Calculated properties

Q: What does GGA-PBEsol give for ZnSiO3 [R32, #155] (+4.5% uniaxial strain along [11-20], other dimensions held)?
A: The directionally averaged hole effective mass (harmonic mean) is 1.264 m₀, the energy relative to the unstrained structure is 17.78 meV per atom and the σ_uniaxial (tensile > 0) is 13.93 GPa.

Q: What does GGA-PBEsol give for YSc4InN6 [Cm, #8]?
A: The directionally averaged hole effective mass (harmonic mean) is 0.412 m₀.

Q: What does GGA-PBE give for Li2O [Fm-3m, #225] (remark: doubtful)?
A: The directionally averaged hole effective mass (harmonic mean) is 1.393 m₀.

Q: What does PBEsol+U give for TiGeSi2O8 [P3m1, #156] (at 10 GPa)?
A: The directionally averaged hole effective mass (harmonic mean) is 1.815 m₀.

Task: estimate the rSCAN result for an atomically thin sheet of HfZrSe4 (+3% biaxial strain in its plane).
Answer: directionally averaged hole effective mass (harmonic mean) 0.204 m₀

Task: estimate the GGA-PBE result for CuPt-ordered Ga2PAs (+2.25% biaxial strain in the (0001) plane, other dimensions held).
Answer: directionally averaged hole effective mass (harmonic mean) 0.086 m₀, energy relative to the unstrained structure 11.07 meV per atom and half-trace of the in-plane stress tensor (compression negative) 3.505 GPa

Q: What does RPBE give for Cu2InAlO4 [P-3m1, #164] (remark: doubtful)?
A: The directionally averaged hole effective mass (harmonic mean) is 3.687 m₀.

Task: estimate the GGA-PBEsol result for Mg5ZnO6 [Cmmm, #65] (at 12 GPa).
Answer: directionally averaged hole effective mass (harmonic mean) 0.794 m₀